Simulation summary

## PdZn2In (P63/mmc)
DFT (r2SCAN) results
ħω_p (intraband, unscreened): 6.90 eV
lowest bare plasma energy over all polarisations: 5.64 eV
lowest plasmon energy: 12.35 eV
opaque-surface solar absorptance α_sol: 32 %
daylight transmittance of a 10 nm film: 14 %
spectral width of the indefinite-permittivity range: 0.00 eV

## AgV3O8 (P21/m)
DFT (r2SCAN) results
bandgap pressure coefficient α_P: -162 meV/GPa
theoretical slope of E_g versus the natural logarithm of volume: 7.35 eV
theoretical direct band gap deformation potential ∂E_g,dir/∂ln V: 7.73 eV
inverse volume compressibility: 45.5 GPa

## tetragonal Si3 Ti5 (I4/mcm)
DFT (r2SCAN) results
Ti 3d projected DOS at the Fermi level (states/eV per Ti atom): 0.94
Si 3p projected DOS at the Fermi level (states/eV per Si atom): 0.11

## monoclinic Fe2 Pd8 Sb1 (C2/m)
r2SCAN + SOC results
magnetocrystalline anisotropy K: 0.26 MJ/m³
MCA energy: 0.14 meV per magnetic atom
anisotropy field: 1.2 T
κ (magnetic hardness): 1.00
theoretical maximum energy product: 66 kJ/m³
μ₀M_spin: 0.58 T